{"compound": "gaseous RuI3", "method": "PBE0-D3(BJ)", "shortest Ru-I distance (centre to ligand) [Å]": 2.486, "longest Ru-I distance (centre to ligand) [Å]": 2.523, "intrinsic atomic orbital charge on the central Ru [e]": 0.58, "Bader charge on the central Ru [e]": 0.64}